When orthorhombic TiCa2O4 in Pnma is calculated with r2SCAN shifted to the HSE06 gap, the onset of direct absorption at 1 per μm is 6.20 eV, the calculated onset above band gap is 0.37 eV, the onset of direct absorption at 10 per μm is 6.38 eV, the direct absorption at 589 nm is 0.00 per μm and the efficiency of an ideal solar cell 0.5 μm thick by direct absorption is 0.0 %.

When monoclinic Al2PdLa8 in C2/m is calculated with r2SCAN, the states at the Fermi level is 0.84 per eV per atom.

We ran r2SCAN+rVV10 on triclinic C7H9ClN4O in P-1 and found that its distance to the next valence band is 0.06 eV.

We ran r2SCAN on rhombohedral Ta3P6TeO24 in R3 and found that its mean Bader basin volume (Ta) is 9.5 Å³, its mean Bader basin volume (P) is 2.8 Å³, its mean Bader basin volume (Te) is 13.5 Å³ and its mean Bader basin volume (O) is 16.5 Å³.

We ran r2SCAN+rVV10 on monoclinic SnPtF6 in C2/m and found that its mean Bader charge (Pt) is 1.21 e, its mean Bader charge (Sn) is 2.83 e and its mean Bader charge (F) is -0.67 e.

When monoclinic Pb2VO9As2 in P21/c is calculated with r2SCAN+U, the energy above hull is 0.0 meV/atom, the density is 6.73 g/cm³ and the formation energy with spin-orbit coupling is -1.684 eV/atom.

When monoclinic GaCu11La in C2/m is calculated with r2SCAN, the mean Bader basin volume (La) is 19.9 Å³, the mean Bader basin volume (Cu) is 13.0 Å³ and the mean Bader basin volume (Ga) is 13.6 Å³.

We ran r2SCAN on monoclinic Rh3MoV in C2/c and found that its width of hyperbolic range is 0.00 eV and its mean interband ε2 from 800 to 2500 nm is 53.

When tetragonal Au5Cu4Mn in P4/mmm is calculated with r2SCAN, the interband ε2 (3 eV) is 6.7 and the interband ε2 (5 eV) is 4.5.

When BaYPt2Zn2 in P-3m1 is calculated with r2SCAN, the absorption of a small sphere in water (400 to 700 nm) is 24 μm²/μm³ and the absorption of a small sphere in water (700 to 1350 nm) is 5.4 μm²/μm³.

We ran r2SCAN on tetragonal YCaSb in I4/mmm and found that its mean spins with what they induce (Y) is 0.62 μB.

We ran r2SCAN on tetragonal SnNi2Y5 in I4/mcm and found that its states at Fermi level with spin-orbit coupling is 0.90 per eV per atom.